Calculations on a ZrIr3 contact on Ga2AsSb(110) with r²SCAN yield an interface energy E_int of 0.39 J/m^2.

Calculations on a tetragonal Hf5Te4(100)/cubic LaAlO3(110) stack with r2SCAN+rVV10 with HSE06 band edges (remark: this method failed a lab check: a barrier's change between two metals on one substrate) yield an electron barrier height of 0.02 eV and a hole barrier height of 4.84 eV.

Calculations on a CaAg contact on diamond(001) with r2SCAN with HSE06 band edges (remark: this method failed its lab check) yield an electron barrier height of 4.23 eV and a hole barrier height of 1.06 eV.

With r2SCAN+rVV10, we obtain for tetragonal ZrAl3(101) on a cubic ZrO2(110) substrate a shortest nearest-neighbor distance across the interface of 1.78 angstrom and an interface dipole potential of 2.40 eV.